Computed values

Q: What does DFT (r2SCAN) give for Ag₂InAlO₄ (P-3m1) (temperature: 300, carriers: electrons, doping: 19)?
A: The ratio of the maximum n-type power factor along the best axis to the worst-axis power factor at the same carrier concentration (AMSET, 300 K) is 1.5, the zT_max (n-type, 300 K, assumed κ_lat) is 0.12, the CBM deformation potential E_def is 5.9 eV, the electronic contribution to the dielectric constant as entered in AMSET is 5.2 and the εs (AMSET input) is 9.8.